Simulation summary

With PBEsol on HSE06 geometries, we obtain for the complex formed by phosphorus at the nitrogen position and lithium at the gallium position in gallium nitride (charge +1, spin 1/2, about C1 symmetry, nucleus: Ga with 3 N at 1.88 to 1.90 Å, 2.94 Å from the atom with the most spin) (remark: this charge is never the stable one) a ⁶⁹Ga quadrupolar coupling constant CQ of 87.2 MHz and a Voronoi spin population of the atom of 0.036 electrons.
Calculations on the reaction NbCl5* → NbCl4* + Cl* on Si-terminated NbSi2(10-12) precovered with 7.8 Cl per nm² (supercell area of 1.53 nm²) with harmonic transition-state theory on RPBE//rev-vdW-DF2 (remark: the surface itself rearranges; the layer has a lower arrangement that the search missed; the saddle has no imaginary mode on a rigid slab; the layer rearranges into a higher form than its reference, and a lower one may exist; may be too fast, as any rise to the separated fragments isn't counted; the reactant is unbound in this method, so this means little) yield a log10 of the forward rate constant in s⁻¹ at 200 °C of -42.4, a log10 of the forward rate constant in s⁻¹ at 300 °C of -33.3 and a log10 of the forward rate constant in s⁻¹ at 400 °C of -26.9.
Calculations on zinc blende AlN with Mg on 6.25% of the cation sites and compensating vacancies on 2.08% of the N sites (stress-free, one quasi-random Al45Mg3N47 cell) with DFT (LDA) (remark: not checked against measurements) yield an energy referenced to the wurtzite polymorph of 42.1 meV per formula unit.
Calculations on the aqueous cleavage of the Zn-S bond of Zn(OH)(H2O)2-SH (a cluster model of ZnS) by HF (3 further explicit waters, etchant at 1 mol/L, a path on which the metal first binds the new group) with LC-ωPBE-D3(BJ)/SMD//B3LYP-D4 (remark: this method missed its lab check; the metal has fewer neighbors than in many solids, so may react far more easily than its film; the metal may hold too few waters; ωB97M-V's barriers on metals are below measured ones) yield an overall free-energy barrier ΔG‡ (25 °C, largest climb from the reactants or any earlier minimum) of 74.4 kJ mol⁻¹ and a log10 of the Eyring rate constant per bond (s⁻¹) at 25 °C and 1 M etchant of -0.2.